{"compound": "Ti5Ta5N8", "space_group": "P63/mmc", "method": "r2SCAN meta-GGA", "cohesion energy [eV per atom]": 7.18, "electronic DOS g(EF) [per eV per atom]": 0.308}
{"compound": "Ba2WPN5", "space_group": "Pnma", "method": "r2SCAN meta-GGA", "cohesion energy [eV per atom]": 5.38}
{"compound": "HfSn3O5", "space_group": "P21/c", "method": "r2SCAN+rVV10", "cohesion energy [eV per atom]": 5.68}
{"compound": "LiScCrAs2", "space_group": "Pnma", "method": "r2SCAN+rVV10", "cohesion energy [eV per atom]": 3.98}
{"compound": "TlCaCd4O(OH)6F5", "space_group": "Pm", "method": "r2SCAN+rVV10", "cohesion energy [eV per atom]": 3.77}
{"compound": "W2CuSn", "space_group": "P3", "method": "r2SCAN meta-GGA", "cohesion energy [eV per atom]": 5.71, "electronic DOS g(EF) [per eV per atom]": 0.326}
{"compound": "B21C2", "space_group": "C2/m", "method": "r2SCAN meta-GGA", "cohesion energy [eV per atom]": 6.39}
{"compound": "CoAl2Se4", "space_group": "P-3m1", "method": "r2SCAN+rVV10", "cohesion energy [eV per atom]": 4.07}
{"compound": "ordered Sn0.125Ge0.875P2", "space_group": "Pm", "method": "r2SCAN meta-GGA", "cohesion energy [eV per atom]": 3.53}